{"compound": "BaCu2O2", "space_group": "I41/amd", "system": "C on O's site, in the growth that favours it most", "method": "r2SCAN with HSE06 band edges", "formation energy in the -2 charge state with the Fermi level at the valence band maximum [eV]": 12.22}
{"compound": "Li8N2Te", "space_group": "I4_1md, #109", "system": "V_Li center, site 16c at 0.19 0.25 0.55, in the growth that favours it most", "method": "r2SCAN with HSE06 band edges", "remark": "further charges may be stable", "formation energy in the 0 charge state with the Fermi level at the valence band maximum [eV]": 1.15, "formation energy in the -1 charge state with the Fermi level at the valence band maximum [eV]": 1.80}
{"compound": "Ba2WO3F4", "space_group": "Cc, #9", "system": "V_O center, site 4a at 0.06 0.41 0.18, in the growth that favours it most", "method": "r2SCAN with HSE06 band edges", "remark": "further charges may be stable", "formation energy in the +2 charge state with the Fermi level at the valence band maximum [eV]": -6.00, "formation energy in the +1 charge state with the Fermi level at the valence band maximum [eV]": -2.34, "formation energy in the 0 charge state with the Fermi level at the valence band maximum [eV]": 2.39}
{"compound": "Mg6SeS5", "space_group": "C2/m, #12", "system": "Cr_Mg center, site 4i at 0.26 0 0.75, in the growth that favours it most", "method": "r2SCAN with HSE06 band edges", "formation energy in the +2 charge state with the Fermi level at the valence band maximum [eV]": -1.21, "formation energy in the +1 charge state with the Fermi level at the valence band maximum [eV]": -1.50, "formation energy in the 0 charge state with the Fermi level at the valence band maximum [eV]": 0.43, "formation energy in the -1 charge state with the Fermi level at the valence band maximum [eV]": 3.49}
{"compound": "zircon-type YAsO4", "space_group": "I41/amd", "system": "Cl on O's site, in the growth that favours it most", "method": "r2SCAN with HSE06 band edges", "remark": "further charges may be stable", "formation energy in the +1 charge state with the Fermi level at the valence band maximum [eV]": -0.57, "formation energy in the 0 charge state with the Fermi level at the valence band maximum [eV]": 3.10, "formation energy in the -1 charge state with the Fermi level at the valence band maximum [eV]": 6.60}
{"compound": "Ba2BN2F", "space_group": "Pnma, #62", "system": "K_Ba center, site 4c at 0.18 0.25 0.51, in the growth that favours it most", "method": "r2SCAN with HSE06 band edges", "remark": "further charges may be stable", "formation energy in the 0 charge state with the Fermi level at the valence band maximum [eV]": 1.88, "formation energy in the -1 charge state with the Fermi level at the valence band maximum [eV]": 2.62}
{"compound": "BiInS3", "space_group": "P2_1/m, #11", "system": "S_Bi center, in the growth that favours it most", "method": "r2SCAN+rVV10 with HSE06 band edges", "formation energy in the +1 charge state with the Fermi level at the valence band maximum [eV]": 0.16, "formation energy in the 0 charge state with the Fermi level at the valence band maximum [eV]": 0.88, "formation energy in the -1 charge state with the Fermi level at the valence band maximum [eV]": 1.83}
{"compound": "barium tetragermanate-type BaSi4O9", "space_group": "P321, #150", "system": "Tb_Ba center, in the growth that favours it most", "method": "r2SCAN with HSE06 band edges", "formation energy in the +1 charge state with the Fermi level at the valence band maximum [eV]": -1.48, "formation energy in the 0 charge state with the Fermi level at the valence band maximum [eV]": 3.20, "formation energy in the -1 charge state with the Fermi level at the valence band maximum [eV]": 9.78}
{"compound": "Li3NbO4", "space_group": "I-43m", "system": "Co on Li's site, in the growth that favours it most", "method": "r2SCAN with HSE06 band edges", "remark": "further charges may be stable", "formation energy in the +4 charge state with the Fermi level at the valence band maximum [eV]": -6.53, "formation energy in the +3 charge state with the Fermi level at the valence band maximum [eV]": -6.25, "formation energy in the +2 charge state with the Fermi level at the valence band maximum [eV]": -5.15, "formation energy in the +1 charge state with the Fermi level at the valence band maximum [eV]": -2.86, "formation energy in the 0 charge state with the Fermi level at the valence band maximum [eV]": 0.75}
{"compound": "Sc2TeS2", "space_group": "Immm", "system": "Pr on Sc's site, in the growth that favours it most", "method": "r2SCAN+rVV10 with HSE06 band edges", "formation energy in the 0 charge state with the Fermi level at the valence band maximum [eV]": 0.99}
{"compound": "ordered Ga0.75Al0.25Sb", "space_group": "P-43m, #215", "system": "Sb_Al center, in the growth that favours it most", "method": "r2SCAN+rVV10 with HSE06 band edges", "formation energy in the +2 charge state with the Fermi level at the valence band maximum [eV]": 0.64, "formation energy in the +1 charge state with the Fermi level at the valence band maximum [eV]": 1.06, "formation energy in the 0 charge state with the Fermi level at the valence band maximum [eV]": 1.80, "formation energy in the -1 charge state with the Fermi level at the valence band maximum [eV]": 3.31, "formation energy in the -2 charge state with the Fermi level at the valence band maximum [eV]": 4.22}
{"compound": "ScAlN2", "space_group": "Pmc21", "system": "Al vacancy, in the growth that favours it most", "method": "r2SCAN with HSE06 band edges", "formation energy in the +3 charge state with the Fermi level at the valence band maximum [eV]": 2.54, "formation energy in the +2 charge state with the Fermi level at the valence band maximum [eV]": 3.59, "formation energy in the +1 charge state with the Fermi level at the valence band maximum [eV]": 4.44, "formation energy in the 0 charge state with the Fermi level at the valence band maximum [eV]": 5.86, "formation energy in the -2 charge state with the Fermi level at the valence band maximum [eV]": 9.34, "formation energy in the -3 charge state with the Fermi level at the valence band maximum [eV]": 11.32}